Computed values

HSEsol run on trigonal cesium gold sulfide CsAu₃S₂ (#164) finished: calculated minimum direct energy gap = 2.87 eV, calculated Eg (with SOC) = 2.51 eV, density = 7.40 g/cm³, formation energy with respect to competing phases = -43 meV/atom
r2SCAN run on tetragonal Co₂LiBO₄ (#121) finished: formation energy per atom = -1.80 eV per atom
r2SCAN+rVV10 run on tetragonal CaHBr (#129) finished: calculated offset of the lowest direct gap above the band gap Eg in a free-standing single layer = 0.00 eV, depth of the highest occupied state below the vacuum level in an isolated layer = 7.11 eV, work function difference ΔΦ between the two faces of a free-standing layer = 0.00 eV, calculated band gap increase from bulk to freestanding monolayer = 0.23 eV, total magnetic moment per area of an isolated single layer = 0 μB per nm²
a learned potential, on a structure that the potential relaxed and DFT didn't run on Cd3Sc2Si3O12 (Ia-3d) finished: MLIP-relaxed volume (no DFT relaxation) = 11.17 Å³ per atom, formation energy from a machine-learning potential on its own relaxed structure without DFT relaxation = -2.879 eV per atom, ML-potential decomposition energy (negative if stable, structure relaxed by the potential and not by DFT) = -11 meV/atom